Simulation summary

amorphous Al₂O₃ layer on beta-Ga₂O₃(2̄01), O vacancy (charge 0; 2.6 Å into the amorphous Al2O3 from the interface; nearest its centre are Al at 1.5 Å, Al at 1.8 Å and Al at 1.9 Å) in a stack; PBEsol on HSE06 geometries (remark: atoms' shifts narrowly missed their lab check; one small model of the interface; the glass has partly ordered); defect-induced initial-state O 1s binding-energy shift for one atom 2.7 Å from the defect center (highest value among 3 site types at that distance) 0.25 eV; initial-state contribution to the defect-induced O 1s binding-energy shift of an atom 2.8 Å from the defect's center 0.13 eV; initial-state contribution to the defect-induced O 1s binding-energy shift of an atom 2.9 Å from the defect's center -0.19 eV; initial-state contribution to the defect-induced O 1s binding-energy shift of an atom 3.0 Å from the defect's center -0.05 eV; initial-state contribution to the defect-induced O 1s binding-energy shift of an atom 3.1 Å from the defect's center 0.11 eV; defect-induced ΔE_B(O 1s) (initial state, averaged over 2 atoms 3.3 Å from the defect center, lower of 2 distinct values there) 0.04 eV
α-Al2O3 (space group R-3c), Tc on Al's site, charge +2, spin 1, about C1 symmetry, nucleus: Tc with 6 O at 1.85 to 1.99 Å, part of the defect and with the most spin; PBEsol on HSE06 geometries; ∫(ρ↑ − ρ↓) dV over the atom's Voronoi cell 1.421 electrons
the reaction CHCCC* → CCCC* + H* on Al/Ru-terminated RuAl(110); rev-vdW-DF2; stretched C-H bond length in the TS geometry (bond breaking) 1.56 Å; imaginary frequency of the transition state (magnitude, rigid slab) 906 1/cm; Bader charge on the adsorbate in the transition state (net) -1.90 e; zero-point energy correction to the forward activation energy -0.13 eV
amorphous In-Ga-Zn oxide (In:Ga:Zn = 1:4:1), O atom (bonded to 2 In and 1 Ga; 3.94 Å from the defect) at interstitial H (charge +1; as a hydroxyl; nearest metals Ga at 2.2 Å, Zn at 2.4 Å, Ga at 2.7 Å, In at 2.8 Å and In at 2.9 Å); LAK on r2SCAN geometries (remark: such values missed their lab check; a learned potential made the glass); ¹⁷O quadrupolar coupling constant C_Q 5.42 MHz